DFT results

wurtzite Al0.67Sc0.33N with Ca on 2.08% of the cation sites and Si on 2.08% of the cation sites, stress-free, one quasi-random Al30Sc16SiCaN48 cell by r2SCAN+rVV10 => effective coordination of Si atoms 4.0, mean bond length of silicon atoms 1.790 Å, effective coordination of N atoms 3.7, mean bond length of nitrogen atoms 1.946 Å
clean GaN (11-20), reaction Al (adatom) + Ga (top layer) → Al (top layer) + Ga (adatom) (an adatom's exchange into the top layer), 1.14 nm² cell by RPBE//r2SCAN+rVV10 (remark: not checked against measurements; its electronic state is in doubt) => energy barrier 1.15 eV, backward reaction barrier 2.85 eV
the reaction SiBrI* → SiI* + Br* on Si-terminated TiSi(210) (axes b < c < a) by r2SCAN+rVV10//rev-vdW-DF2 (remark: the same calculation in rev-vdW-DF2 missed its lab check) => energy barrier for the surface reaction from the adsorbed initial state 0.19 eV
atomistic model 2 of SiO2 on the (001) surface of silicon, Si atom (bonded to 4 Si at 2.33 to 2.36 Å; 2.6 Å from the defect's centre; 6.5 Å into the Si from the interface) at interstitial H (charge -1; 9.1 Å into the Si from the interface) in a stack by HSE (remark: one small model of the interface) => ground-state intrinsic atomic orbital charge q_IAO of Si -0.01 e
In2O3 (space group Ia-3) with 4.17% of the O atoms replaced by H (1.9×10²¹ cm⁻³), periodic array of neutral dopants, at the undoped r2SCAN lattice, no spin-orbit coupling by HSE06 on r2SCAN geometries (remark: not checked against measurements) => penetration of the Fermi level into the rigid conduction band of the undoped host filled with as many electrons 1.708 eV, D(E_F) for rigid bands of the pure host at matched electron density 2.3e+21 per eV per cm³
ion-pair production in the gas phase (e + SiClI3 → SiClI2⁺ + I⁻ + e) by B2GP-PLYP-D3(BJ)//ωB97X-D3(BJ) (remark: not checked against measurements) => thermochemical threshold at 0 K 7.32 eV
gas-phase dissociation VMe3 → VMe2 + CH3 by PBE0-D3(BJ)//ωB97X-D3(BJ) (remark: not checked against measurements) => dissociation energy at 0 K 2.24 eV
amorphous In-Ga-Zn oxide (In:Ga:Zn = 1:3:2), Ga atom (bonded to 4 O; 3.72 Å from the defect) at an O vacancy holding two H (charge 0; as two H on metals; the missing O was bonded to 2 In, 1 Ga and 1 Zn; nearest metals In at 1.6 Å, Ga at 1.8 Å, Zn at 2.7 Å, In at 3.3 Å and Ga at 3.8 Å) by LAK on r2SCAN geometries (remark: such values missed their lab check; a learned potential made the glass; the structure isn't a minimum in HSE06; includes a lasting rearrangement of the glass) => ⁷¹Ga quadrupole coupling C_Q (eQV_zz/h) -18.8 MHz
amorphous InGaZnO4 generated with a cooling rate of 270 K/ps, O atom (bonded to 1 In and 3 Zn; 3.00 Å from the defect) at interstitial H (charge -1; as H on metal; nearest metals Ga at 1.6 Å, Zn at 2.3 Å, Zn at 2.5 Å, In at 3.1 Å and Ga at 3.1 Å) by r²SCAN (remark: such values missed their lab check; a learned potential made the glass; usually not the lowest form at this charge) => nuclear quadrupole coupling constant C_Q of ¹⁷O 2.33 MHz, electric-field-gradient (EFG) asymmetry η 0.71
monoclinic HfO2, He interstitial (He_i), in the lowest form on its migration path by HSE (remark: not checked against measurements) => minimum principal component of the elastic dipole tensor for q = 0 (positive = expansive) 1.7 eV, P_2 (q = 0), elastic dipole tensor eigenvalue with P_1 ≤ P_2 ≤ P_3 (positive for expansion) 3.2 eV, maximum eigenvalue of the elastic dipole tensor P_ij for q = 0 (positive = expansive) 4.8 eV
NbF5 + SiH2 → Nb(SiH2F)F4 (insertion, gas phase) by PW6B95-D3(BJ)//ωB97X-D3(BJ) (remark: the same calculation in ωB97M-V missed its lab check on transition metals' reaction enthalpies) => 298 K reaction enthalpy -199.4 kJ/mol
α-cristobalite SiO2(101) surface with a single-silanol density of 4.9 nm⁻², reaction Y-O-H* + Hf(NMe2)4 → Y-O-Hf(NMe2)3* + HNMe2 (next cycle's ligand exchange; following O-H* + YCp3 → O-Y(C5H5)2* + CpH and then O-Y(C5H5)2* + H2O → O-Y(C5H5)(OH)* + CpH and then O-Y(C5H5)(OH)* + H2O → O-Y(OH)2* + CpH; the grafted Y is bonded to three O and one OH of the surface), 1.63 nm² cell by r2SCAN+rVV10 (remark: not checked against measurements; a surface group had already gained or lost an atom, unlike in the equation; includes a rearrangement after desorption; other bonds change too; the reference surface relaxed to a lower form; the starting fragment isn't quite the equation's) => ΔE_des of the gaseous product -0.52 eV